With r2SCAN on HSE06 geometries, we obtain for the H_{i}-C_{N} complex in zinc-blende boron nitride (charge -1, spin 1/2, about Cs symmetry, nucleus: B with 1 H at 1.39 Å, 2 N at 1.51 Å and 1 C at 1.52 Å, with the most spin) (remark: this charge is never the stable one) a boron-11 quadrupole coupling constant (QCC) of -1.19 MHz and a Voronoi spin population of the atom of 0.349 electrons.